Compound	Space group	System	Functional	Remark	Lowest antisite pair formation energy [eV]
YIrSi	Pnma	elements: metals	DFT-r2SCAN	-	2.51
rhombohedral CaGa2Sb2	R-3m	-	r2SCAN+rVV10	-	1.58
SrAl2C2	P-3m1	elements: metals	DFT-r2SCAN	-	5.74
rhombohedral Fe3GaB	R-3m	elements: metals	DFT-r2SCAN	another defect is cheaper	1.95
hexagonal InRe3N6	P6322	elements: metals	DFT-r2SCAN	-	6.66
tetragonal KPd2GaSe4	P4/nmm	elements: metals	DFT-HSE06	-	1.54
trigonal InSbSe	P3m1	elements: metals	r2SCANh	-	2.78
In4B9N13	P-6m2	-	DFT-r2SCAN	-	4.63